Calculated properties

When the aqueous cleavage of the Si-N bond of Si(NH2)3-NHSi(CH3)3 (a cluster model of SiCN) by HF2⁻ (3 further explicit waters, etchant at 1 mol/L, associative path) is calculated with LC-ωPBE-D3(BJ)/SMD//B3LYP-D4 (remark: this method missed its lab check), the Gibbs free energy of the fourth transition state (Si-N bond cleavage) relative to the separated reactants at 25 °C is 16.1 kJ/mol and the Gibbs energy ΔG of the post-reactive complex relative to the reactants at infinite separation (25 °C) is -12.7 kJ/mol.

When HF₂⁻-mediated Si–N bond breaking in the SiF₃-NH₂ cluster model of silicon nitride in water (1 M etchant, 3 more waters treated explicitly, associative channel) is calculated with LC-ωPBE-D3(BJ)/SMD//B3LYP-D4 (remark: this method missed its lab check), the G(TS4) − G(separated reactants) for Si–N cleavage with H transfer at 25 °C is -23.9 kJ/mol and the Gibbs energy ΔG of the post-reactive complex relative to the reactants at infinite separation (25 °C) is -98.1 kJ/mol.